Simulation summary

compound & space group & functional & peak figure of merit with electrons at 600 K for the lattice scaled from 300 K \\
\hline
wurtzite-stannite copper cadmium germanium sulfide & Pmn21 & derived from AMSET without the carriers' screening of phonons (r²SCAN's bands fitted to HSE06's, with spin-orbit coupling), and from the phonons' Boltzmann equation (r²SCAN) & 0.16 \\
MgIn2S4 & Fd-3m & derived from AMSET without the carriers' screening of phonons (r²SCAN's bands fitted to HSE06's, with spin-orbit coupling), and from the phonons' Boltzmann equation (r²SCAN+rVV10) & 0.148 \\